Calculated properties

AgScKFrCl6 (F-43m); PET-MAD-S 1.6 (machine-learned potential) (remark: doubtful: the cell and its end members may not have kept one structure); energy of mixing from Fr2ScAgCl6 and K2ScAgCl6 in the Fm-3m structure -7.301 meV/atom